Computed values

NbSi2 (P6_222), freestanding NW (wire axis ∥ [10-10], D = 0.82 nm), 30 atoms per repeat, as Nb10Si20 by PBEsol on rescaled r²SCAN geometries (remark: not checked against measurements) → energy ΔE above the bulk crystalline phase (T = 0 K) 0.985 eV per atom, surface excess energy based on nominal area at 0 K 2.23 J/m2
PtAl2 (Fm-3m), freestanding NW (wire axis ∥ [100], D = 0.58 nm), 9 atoms per repeat, as Al6Pt3 by r2SCAN (remark: not checked against measurements) → energy ΔE above the bulk crystalline phase (T = 0 K) 1.253 eV per atom, surface excess energy based on nominal area at 0 K 1.69 J/m2